Computed values

Y₅Ag₂Sb [I4/mcm] / r²SCAN+rVV10 / total magnetic moment per atom 0.00 μ_B/atom
Mg₂Sc₃CrS₈ [R3̄m] / r²SCAN / enthalpy of formation -1.84 eV per atom